First-principles data

| Crystal | Space group | System | Method | Remark | Surface energy [J/m2] | measured |
|---|---|---|---|---|---|---|
| BaRu2BP | I4mm | (100) surface, 4.0 Å film | DFT-HSE06 | doubtful: it includes the strain energy of another functional's geometry | 1.7 | - |
| bcc Fe | Im-3m | (110) surface, 11.8 Å film | PET-OMat-S (machine-learned potential) | - | 2.6 | Fe (Im-3m): mean surface energy 2.1 J/m² (generally measured just below the melting point) |
| Cl6CsI | No. 166 | (11-20) face, thickness t = 20.0 Å | WC | doubtful: it includes the strain energy of another functional's geometry | 0.0 | - |
| MgHfPtPd | F-43m | (110) surface, 4.6 Å film | r2SCAN+SOC | doubtful: it includes the strain energy of another functional's geometry | 1.5 | - |
| zirconium niobium silicide (Zr2NbSi2) | No. 127 | (100) face, thickness t = 10.3 Å | DFT-PBEsol | - | 2.7 | - |
| intermetallic IrCu3 | No. 194 | (10-10) face, thickness t = 13.4 Å | r2SCAN+D3(BJ) | - | 2.7 | - |
| Al2Ga2NP3 | No. 156 | (11-20) face, thickness t = 3.7 Å | PBEsol+D3 | doubtful: it includes the strain energy of another functional's geometry | 0.7 | - |
| YSeF (yttrium fluoroselenide) | No. 194 | (11-20) face, thickness t = 9.9 Å | PET-MAD-S 1.6 (machine-learned potential) | - | 0.9 | - |
| BaNOY | No. 29 | (100) face, thickness t = 10.7 Å | DFT-PBEsol | - | 0.8 | - |
| titanium germanide (Ti2Ge) | No. 189 | (10-10) face, thickness t = 11.9 Å | CHGNet 0.3.0 (machine-learned potential) | - | 1.3 | - |
| intermetallic Re3Ru | No. 44 | (100) face, thickness t = 6.8 Å | SevenNet-0 (machine-learned potential) | - | 3.1 | - |
| Fe5Co4Pd | P4/m | (110) surface, 9.0 Å film | MACE-MPA-0 (machine-learned potential) | - | 2.6 | - |
| magnesium copper phosphide (MgCuP) | No. 189 | (10-10) face, thickness t = 5.4 Å | PET-OMat-S (machine-learned potential) | - | 1.1 | - |
| strontium aluminum bismuth oxide (Sr2AlBiO6) | No. 87 | (100) face, thickness t = 5.6 Å | DFT-HSE06 | - | 0.9 | - |
| copper antimonide (Cu2Sb3) | No. 167 | (10-11) face, thickness t = 5.6 Å | DFT-PBEsol | - | 0.5 | - |
| Fe4CoAl2 | R-3m | (0001) surface, 5.8 Å film | DFT-PBEsol | - | 3.2 | - |
| NaGaSi | P63/mmc | (11-20) surface, 6.1 Å film | DFT-PBEsol | - | 0.9 | - |
| CrB-type strontium monogermanide | No. 63 | (001) face, thickness t = 6.2 Å | DFT-PBEsol | - | 0.8 | - |
| In4GaPSb4 | Cm | (010) surface, 8.9 Å film | BEEF-vdW | doubtful: it includes the strain energy of another functional's geometry | 0.4 | - |
| indium tin iodide (InSnI3) | No. 12 | (110) face, thickness t = 17.2 Å | DFT-HSE06 | - | 0.1 | - |
| CdHg2SSe2 | Cmc21 | (100) surface, 12.8 Å film | r2SCAN+SOC | doubtful: it includes the strain energy of another functional's geometry | 0.2 | - |
| MgPb2S2Se | No. 156 | (11-20) face, thickness t = 4.1 Å | DFT-PBEsol | - | 0.3 | - |
| LuPo | Fm-3m | (110) surface, 10.9 Å film | DFT-HSE06 | doubtful: it includes the strain energy of another functional's geometry | 0.5 | - |
| Mg2TaN3 | C2/m | (010) surface, 9.2 Å film | DFT-HSE06 | doubtful: it includes the strain energy of another functional's geometry | 3.2 | - |
| La5NS4 | No. 139 | (110) face, thickness t = 11.5 Å | HISS | doubtful: it includes the strain energy of another functional's geometry | 0.5 | - |
| indium gold antimonide (InAu2Sb) | No. 166 | (11-20) face, thickness t = 10.4 Å | PET-MAD-S 1.6 (machine-learned potential) | - | 0.6 | - |
| GdOPZn | No. 166 | (11-20) face, thickness t = 9.7 Å | DFT-PBEsol | - | 1.0 | - |
| Cu3Ge (copper germanide) | No. 139 | (100) face, thickness t = 11.0 Å | HISS | doubtful: it includes the strain energy of another functional's geometry | 1.2 | - |
| IPSrZr | No. 160 | (11-20) face, thickness t = 6.0 Å | rMS-RPBEl | doubtful: it includes the strain energy of another functional's geometry | 0.4 | - |
| L12 FePd3 | - | (311) face, thickness t = 4.6 Å | HSE03 | doubtful: it includes the strain energy of another functional's geometry | 1.6 | - |
| intermetallic LaCoAl | No. 57 | (100) face, thickness t = 5.6 Å | DFT-HSE06 | doubtful: it includes the strain energy of another functional's geometry | 0.6 | - |
| intermetallic Pt4Pd4Bi | No. 139 | (100) face, thickness t = 8.5 Å | MACE-MPA-0 (machine-learned potential) | - | 1.5 | - |